compound; space group; case; method; remark; result
GaAl2AsSb2; P3m1; (11-20) surface, 4.3 Å film; PBEsol; doubtful: it includes the strain energy of another functional's geometry; surface energy 0.5 J m-2
CdHgZnS3; P3m1; (11-20) surface, 4.0 Å film; HSE06@PBE; -; E_vac − E_VBM 6.6 eV